First-principles data

| Crystal | Space group | Method | Magnetic moment [μ_B/atom] |
|---|---|---|---|
| Li4Pa3ZrSe8 | R-3m | r²SCAN | 0.00 |
| BaCoZn3 | Pm-3m | r²SCAN | 0.00 |